Calculated properties

Formula  Space group  Case  Method  Remark  Result
GdCsS2  P63/mmc  -  HSE06  -  theoretical largest energy gap near the Fermi level 2.907 eV; theoretical E_gap (HOMO-LUMO) 2.907 eV; maximum atom-resolved spin moment 7.019 Bohr magnetons
In3Sc2YN6  Cm  -  r2SCAN  -  theoretical largest energy gap near the Fermi level 1.492 eV; theoretical E_gap (HOMO-LUMO) 1.492 eV
SnHf2SSe5  Cm  point defect Sb_Se (site 3 of 3), 1/30 substitution  HSE06+D3(BJ)  doubtful  theoretical largest energy gap near the Fermi level 0.217 eV; theoretical E_gap (HOMO-LUMO) 0.000 eV
BiTlLiCs  R3m  point defect Sb_Bi, 1/8 substitution  GW (G0W0@PBEsol)  -  theoretical largest energy gap near the Fermi level 0.698 eV; theoretical E_gap (HOMO-LUMO) 0.698 eV
ordered Cd0.25Hg0.25Zn0.5S  Pm  point defect Cu_Cd, 1/4 substitution  r2SCAN  -  theoretical largest energy gap near the Fermi level 0.877 eV; theoretical E_gap (HOMO-LUMO) 0.000 eV
ordered Cd0.25Hg0.25Zn0.5Te  Amm2  point defect Cu_i (q = 0), calculated in a cell of 32 atoms  r2SCAN  -  theoretical largest energy gap near the Fermi level 0.672 eV; theoretical E_gap (HOMO-LUMO) 0.000 eV
Al6P2AsSb3  P3m1  -  HISS  -  theoretical largest energy gap near the Fermi level 1.218 eV; theoretical E_gap (HOMO-LUMO) 1.218 eV
SrBaGeSe4  P21/m  point defect As_Se (site 2 of 3), 1/16 substitution  HSE06  -  theoretical largest energy gap near the Fermi level 1.303 eV; theoretical E_gap (HOMO-LUMO) 0.854 eV; net spin magnetization integrated over the cell 1 Bohr magnetons; maximum atom-resolved spin moment 0.393 Bohr magnetons